First-principles data

Q: What does WC give for ScGa3O6 (R3)?
A: The formation energy is -2.32 eV per atom.

Task: estimate the PET-MAD-S 1.6 (machine-learned potential) result for VBGe2 (P3m1).
Answer: formation energy 0.40 eV per atom

Q: What does SevenNet-l3i5 (machine-learned potential) give for hexagonal In$_{2}$SeS (P6$_{3}$mc) (remark: doubtful: it includes the strain energy of another functional's geometry)?
A: The formation energy is -0.52 eV per atom.

Task: estimate the DFT (PBEsol) result for tetragonal CaAgNiP$_{2}$ (I$\bar{4}$m2).
Answer: formation energy -0.59 eV per atom

Task: estimate the DFT (PBE) result for cubic Na$_{5}$Li$_{3}$O$_{4}$ (P$\bar{4}$3m).
Answer: formation energy -1.35 eV per atom

Task: estimate the vdW-DF-cx result for monoclinic PtPdTe$_{2}$Se$_{2}$ (Pm) (remark: doubtful: it includes the strain energy of another functional's geometry).
Answer: formation energy -0.35 eV per atom

Task: estimate the LAK result for trigonal Cs$_{3}$As$_{2}$I$_{9}$ (P$\bar{3}$m1) (remark: doubtful: it includes the strain energy of another functional's geometry).
Answer: formation energy -1.08 eV per atom

Task: estimate the PET-OMAD-S (machine-learned potential) result for orthorhombic Ca$_{2}$CdGe (Fmmm).
Answer: formation energy -0.48 eV per atom

Q: What does PBE+D3(BJ) give for monoclinic Bi$_{2}$InSbTe$_{3}$Se$_{3}$ (Cm)?
A: The formation energy is -0.28 eV per atom.

Q: What does DFT (r2SCAN) give for Cu3Au-type VIr$_{3}$?
A: The formation energy is -0.53 eV per atom.

Task: estimate the PET-MAD-S 1.6 (machine-learned potential) result for monoclinic W$_{2}$MoSi$_{3}$Ge$_{3}$ (C2).
Answer: formation energy -0.08 eV per atom

Task: estimate the r²SCAN+rVV10 result for monoclinic W$_{2}$Mo$_{2}$S$_{5}$Se$_{3}$ (Cm) (remark: doubtful: it includes the strain energy of another functional's geometry).
Answer: formation energy -0.88 eV per atom

Q: What does DFT (PBEsol) give for corundum-type In2O3 (R-3c)?
A: The formation energy is -1.63 eV per atom.
In experiments on In2O3 (R-3c), the formation enthalpy is -925.92 kJ/mol (α, 298 K).

Q: What does PET-MAD-S 1.6+D3(BJ) (machine-learned potential) give for cubic Cd$_{3}$ZnTe$_{4}$ (P$\bar{4}$3m)?
A: The formation energy is -0.54 eV per atom.

Task: estimate the DFT (r2SCAN) result for orthorhombic HfSnS$_{4}$ (Imma).
Answer: formation energy -1.10 eV per atom

Task: estimate the DFT (LDA) result for hexagonal MgMn$_{6}$Sn$_{3}$Ge$_{3}$ (P$\bar{6}$m2) (remark: doubtful: it includes the strain energy of another functional's geometry).
Answer: formation energy 0.08 eV per atom